First-principles data

ordered Ga₀.₇₅Al₀.₂₅P₀.₂₅As₀.₇₅ in No. 25 (+1.5% [010] uniaxial strain, lateral dimensions fixed) was studied in DFT-PBEsol (remark: doubtful), where its average high-frequency dielectric constant equals 12.15 and its directionally averaged long-wavelength refractive index equals 3.486.
MoV in No. 65 (at the lattice parameters of VAl) was studied in DFT-r2SCAN, where its average DOS within approximately ±0.2 eV of the Fermi level equals 0.969 states/eV per atom and its mean magnitude of the group velocity on the Fermi surface equals 4.847 10⁵ m/s.
Y₂SiSe in No. 123 (at the lattice parameters of Sc₂SiSe) was studied in DFT-PBEsol, where its phonon-induced electrical resistivity parallel to the basal plane at 300 K equals 13.30 uOhm cm, its phonon-limited resistivity along the c axis at 300 K equals 13.31 uOhm cm, its electron-phonon interaction constant lambda equals 0.160 and its electronic MFP λe (T = 300 K) equals 21.03 nm.
WTiB₂ in No. 38 was studied in DFT-PBEsol, where its mean atomic volume equals 10 A^3/atom.